According to HSE06, neutral antisite Cs on the Rb sublattice in Cl6 Cs1 Rb1 Sn1 (F-43m, #216) (simulation box of 36 atoms) has a theoretical widest gap near the Fermi level of 3.915 eV and a theoretical gap between filled and empty levels of 3.915 eV.
At the PBEsol level, a neutral vacancy on the Mg sublattice (4-fold site) in Cl4 H2 Mg3 (I4/mmm, #139) (36-atom cell, μi = μi(pure element)) shows a formation energy of 6.08 eV.